Calculated properties

VMo3S6Se2 in P3m1, No. 156, neutral oxygen interstitial defect, supercell of 36 atoms by rVV10 (remark: doubtful: the cells may differ in a second way, such as a distortion that only some of them made, so their differences needn't come from the stated change) -> density of states within about 0.4 eV of the Fermi energy 0.200 states/eV per atom, spin polarisation near the Fermi level -25.09 %, net spin magnetisation per cell 2.491 μB, maximum local spin moment 0.668 μB
Ga3Zn7 in P-1, No. 2, neutral gallium antisite on the zinc site (site 3 of 4), supercell of 30 atoms by HSE06 -> density of states within about 0.4 eV of the Fermi energy 0.228 states/eV per atom
Ni2Co3Ru2 in R3m, No. 160, copper atom occupying a ruthenium lattice site (next to 6 Co and 6 Ru), Cu doping level: 25% by PBEsol -> density of states within about 0.4 eV of the Fermi energy 1.352 states/eV per atom, spin polarisation near the Fermi level -32.96 %, net spin magnetisation per cell 10.37 μB, maximum local spin moment 1.674 μB
Nb7ReRh8 in Fmmm, close pair by PBEsol -> density of states within about 0.4 eV of the Fermi energy 0.784 states/eV per atom
TiOBr (titanium oxybromide) in Pmmn, No. 59, chlorine atom occupying a bromine lattice site, 1 of 8 replaced by TM (remark: doubtful: the average over energy may be far from the value at the Fermi level itself, and can even change the other way) -> density of states within about 0.4 eV of the Fermi energy 0.500 states/eV per atom
Sc3InN2 in P63/mmc by r2SCAN (remark: doubtful) -> density of states within about 0.4 eV of the Fermi energy 0.332 states/eV per atom
Y4P3Se in I4/mmm, No. 139, neutral phosphorus vacancy (site 1 of 2), supercell of 32 atoms by r2SCAN+SOC -> density of states within about 0.4 eV of the Fermi energy 0.250 states/eV per atom
BaSbAsP in C2, No. 5 by HSEsol -> density of states within about 0.4 eV of the Fermi energy 0.040 states/eV per atom
Al5W in P6_322, No. 182 by HISS -> density of states within about 0.4 eV of the Fermi energy 0.151 states/eV per atom
Y4TeSe2 in R-3m, No. 166, phosphorus atom occupying a selenium lattice site, P doping level: 12.5% by r2SCAN+D3(BJ)-ATM -> density of states within about 0.4 eV of the Fermi energy 0.561 states/eV per atom
Ni3InSnSe2 in R-3m by HISS -> density of states within about 0.4 eV of the Fermi energy 0.271 states/eV per atom
Al3Au4 in I4/mmm, No. 139, neutral hydrogen interstitial defect, supercell of 35 atoms by HSE12s -> density of states within about 0.4 eV of the Fermi energy 0.167 states/eV per atom
Sn4NbTa in I4/mcm, No. 140, neutral tin vacancy, supercell of 24 atoms by HSE06 -> density of states within about 0.4 eV of the Fermi energy 0.438 states/eV per atom
Al4IrCo3 in Pmmm, No. 47 by r2SCAN -> density of states within about 0.4 eV of the Fermi energy 0.407 states/eV per atom, Hill-averaged shear modulus GH 134.1 GPa, isotropic Young's modulus in the Voigt–Reuss–Hill (VRH) scheme 331.8 GPa, Hill-averaged Poisson ratio 0.237, longitudinal sound speed in the polycrystalline material 6.838 km/s, polycrystalline shear wave velocity 4.013 km/s
PtRh3Te8 in C2/m, No. 12, neutral boron interstitial defect, supercell of 36 atoms by r2SCAN+SOC -> density of states within about 0.4 eV of the Fermi energy 0.359 states/eV per atom
Hf2Ta3NbW2Si4 in Pm by r2SCAN -> density of states within about 0.4 eV of the Fermi energy 0.575 states/eV per atom, Hill-averaged shear modulus GH 116.7 GPa, isotropic Young's modulus in the Voigt–Reuss–Hill (VRH) scheme 296.5 GPa, HfTa2WSi2–HfNb2WSi2 mixing energy (Fmm2 endmembers as reference) -0.417 meV/atom, Hill-averaged Poisson ratio 0.270, longitudinal sound speed in the polycrystalline material 5.418 km/s